Simulation summary

## monoclinic HfO2 (P21/c), F on O's site next to Zr on Hf's site, charge 0, spin 1/2, on the O site with 3 Hf at a mean 2.08 Å, about C1 symmetry, nucleus: Hf with 7 O at 2.03 to 2.25 Å, 3.37 Å from the atom with the most spin
HSE results
∫(ρ↑ − ρ↓) dV over the atom's Voronoi cell: 0.023 electrons
d-projected spin magnetization within the atom's PAW sphere: 0.019 electrons

## indium gallium oxide (amorphous, 1 In per 5 Ga), O atom (bonded to 3 Ga; 3.83 Å from the defect) at interstitial H (charge -1; as a hydroxyl; nearest metals Ga at 2.6 Å, In at 2.7 Å, Ga at 2.8 Å, Ga at 3.1 Å and Ga at 3.2 Å)
HSE06 on r2SCAN geometries results
remark: such values missed their lab check; a learned potential made the glass; metals trap two of the electrons, and in HSE06 such forms are almost never as stable as charge +1; includes a lasting rearrangement of the glass
C_Q(¹⁷O): 5.69 MHz

## wurtzite beryllium oxide (P6$_{3}$mc), scandium-on-beryllium substitution (Sc$_{\mathrm{Be}}$)
r²SCAN results
remark: the spin is unsure
local magnetic moment on the Sc atom in charge state -1, within its PAW sphere: 1.21 μB
local magnetic moment on the Sc atom in charge state -2, within its PAW sphere: 0.61 μB

## copper dialuminide (I4/mcm), vanadium-on-copper substitution, chemical potentials bounded by the elemental phases or spontaneous vacancy formation, competing compounds not considered
PBEsol on r2SCAN geometries results
remark: not checked against measurements
V impurity formation energy in the Cu-rich limit, referenced to bulk V: 1.24 eV
V impurity formation energy in the Al-rich limit, referenced to bulk V: 0.71 eV

## OH-terminated α-cristobalite SiO$_{2}$(101), 4.9 single SiOH/nm², reaction O-SiMe(OMe)2* + O3 → O-Si(OMe)2(OOOMe)* (oxidant's insertion; following O-H* + SiMe(OMe)3 → O-SiMe(OMe)2* + MeOH; the grafted Si is bonded to one O of the surface), 1.63 nm² surface cell
HSE06-D3(BJ)//r2SCAN+rVV10 results
remark: not checked against measurements; a spin crossing wasn't calculated; one determinant describes ozone poorly; other bonds change too
activation energy with respect to the adsorbed reactant: 1.32 eV
transition-state energy relative to the separated reactants: 1.10 eV
backward reaction barrier: 3.84 eV
overall barrier height, largest energy difference between any state and a later, higher one: 1.32 eV

## calcium solute at the Σ5 (210)[001] coincidence-site-lattice symmetric tilt boundary in bcc molybdenum, 0.89 nm² per solute atom
r²SCAN results
remark: only its sign was checked against measurements
ΔW$_{sep}$ per solute atom (Rice-Wang), as-cleaved solute site, negative for embrittlement: -2.00 eV
change in ideal work of separation per area, solute remaining where cleavage leaves it: -0.36 J/m2

## otherwise clean GaN(10-10), strained by −1.5% in its plane, reaction CH3* + H* → CH4(g) (recombinative desorption) at two bonded surface atoms (Ga-CH3 and N-H), 1.28 nm² cell
r2SCAN+rVV10 results
Bader charge on the reacting Ga atom in the transition state: 1.66 e
Bader charge on the reacting N atom in the transition state: -1.62 e
Bader charge on the reacting H atom in the transition state: 0.35 e
Bader charge on the reacting C atom in the transition state: -0.47 e

## amorphous HfO$_{2}$ sandwiched between W(110) electrodes with 6.2 additional O atoms/nm², O atom (bonded to 1 Al at 1.82 Å, 1 Hf at 2.05 Å and 1 W at 2.12 Å; bonded to the added Al; 1.3 Å outside the electrode's outer plane) at Al on W's site (in the electrode's outer plane) in a stack
r2SCAN ΔSCF results
remark: atoms' shifts narrowly missed their lab check; one small model of the interface; the stack has a lower, rebuilt form
defect-induced shift in the O 1s binding energy of the same atom: -0.22 eV

## monoclinic zirconium dioxide, carbon-on-oxygen substitution adjacent to a titanium-on-zirconium substitution (C$_{\mathrm{O}}$–Ti$_{\mathrm{Zr}}$), charge +1, spin 1/2, on the O site with 3 Zr at a mean 2.09 Å, about C1 symmetry, nucleus: C with 1 O at 1.37 Å, 1 Ti at 1.97 Å and 2 Zr at 2.39 to 2.69 Å, part of the defect and with the most spin
r2SCAN on HSE06 geometries results
remark: this charge is never the stable one
∫(ρ↑ − ρ↓) dV over the atom's Voronoi cell: 0.585 electrons

## initially bare MgO(100), then modified (O replaced by 2 F: 8.5 per nm²), recoil ejection of MgF4 from the surface, kick along the outward normal to the group MgF4 as a whole with ligands that it shared with its neighbours, which has 1 Mg-O and 6 F-Mg bonds to the surface and whose Mg is outermost, 1.41 nm² cell at 0 K, one trajectory after a recoil of 11.25 eV, the departing fragment being the kicked atoms with any ligands that hung on them, less any that have broken away
r2SCAN molecular dynamics results
kinetic energy of the departing fragment along the surface normal at t = 12.87 fs: 8.60 eV
kinetic energy of the departing fragment along the surface normal at t = 25.16 fs: 5.97 eV
kinetic energy of the departing fragment along the surface normal at t = 42.96 fs: 3.36 eV
kinetic energy of the departing fragment along the surface normal at t = 65.77 fs: 1.40 eV
kinetic energy of the departing fragment along the surface normal at t = 95.77 fs: 1.30 eV
kinetic energy of the departing fragment along the surface normal at t = 146.77 fs: 0.64 eV

## dissociation of adsorbed SiBr$_{3}$N(CH$_{3}$)$_{2}$ into adsorbed N(CH$_{3}$)$_{2}$ and SiBr$_{3}$ on the (110) surface of tetragonal MoSi$_{2}$, Mo/Si-terminated
harmonic transition-state theory on optB88-vdW//rev-vdW-DF2 results
remark: the same calculation in rev-vdW-DF2 missed its lab check on barriers; only an estimate, as no saddle converged
base-10 logarithm of the per-site reverse rate constant in s⁻¹ at 300 °C and unit coverages: 2.8
log10 of the reaction probability per incident gas molecule at 300 °C: 0.0

## fivefold-coordinated site on GaF$_{3}$(01-12), reaction Ga(tfac)2* + F* + Htfac(g) → Ga(tfac)3* + HF(g) (tfac = trifluoroacetylacetonate) at a top Ga atom (originally bonded to 5 F), 2.01 nm² surface cell
ωB97M-V//r2SCAN+rVV10 results
remark: not checked against measurements; a state may be metastable
reaction energy of the ligand's uptake: 0.88 eV